r²SCAN run on B1 Li3 O8 P2 (P-1, #2) finished: hole mass (at 10° from the normal to the ac plane) = 6.5 m_e, hole mass (at 13° from [101]) = 7.4 m_e, hole mass (at 14° from [10−1]) = 20 m_e
r2SCAN+rVV10 run on C3H2Cl3N3 (P2_1/c, #14) finished: hole mass (along b) = 4.6 m_e, hole mass (along a) = 17 m_e
r2SCAN+rVV10 run on C14H10N2 (P2_1/c, #14) finished: hole mass (at 18° from the normal to the bc plane) = 4.5 m_e, hole mass (at 18° from c) = 6.5 m_e, hole mass (along b) = 9.7 m_e
r²SCAN run on Al2 S5 Se1 Zn3 (R3, #146) finished: hole mass (in the ab plane) = 3.5 m_e, hole mass (along c) = 0.61 m_e